{"compound": "Mo5Na4Nb4O27", "space_group": "C2", "method": "r2SCAN", "theoretical density [g/cm^3]": 4.41, "decomposition energy ΔEd (compound minus competing phases) [meV per atom]": 40, "cohesive energy per atom [eV atom⁻¹]": 5.77}
{"compound": "BiF6NaSr", "space_group": "P3", "method": "LDA", "mean atomic volume [Å^3/atom]": 12.9}
{"compound": "CdLiO2Rb", "space_group": "C2/m", "method": "r2SCAN", "mean atomic volume [Å^3/atom]": 16.2}
{"compound": "BHf3In", "space_group": "Pm-3m", "method": "PBEsol", "theoretical density [g/cm^3]": 11.63, "DOS(EF) [per eV per atom]": 0.50}